DFT results

* monoclinic TiSnSe₄ [C2/m], -1.2% biaxial strain in the (100) plane: HSEsol+SOC DOS within ~0.2 eV of E_F 0.222 states/eV per atom
* GaInNAs [Pmn21], -3% biaxial strain in the (001) plane, other dimensions held: HSE DOS within ~0.2 eV of E_F 0.011 states/eV per atom, strain energy E_s 24.88 meV/atom, average in-plane stress (σ_xx + σ_yy)/2 (tensile > 0) -7.592 GPa
* cubic MnIrCoGe [F4̄3m], at 6 GPa: r²SCAN DOS within ~0.2 eV of E_F 0.242 states/eV per atom, ⟨v_F⟩ 6.386 10⁵ m/s, spin polarization near the Fermi level 88.03 %, largest atomic spin magnetic moment 3.505 μB
* trigonal PtSeTe [P3̄m1], -1.5% uniaxial strain along [1-100]: HSE06+D3(BJ) DOS within ~0.2 eV of E_F 0.280 states/eV per atom, strain energy E_s 2.216 meV/atom, uniaxial stress σ (positive in tension) -2.229 GPa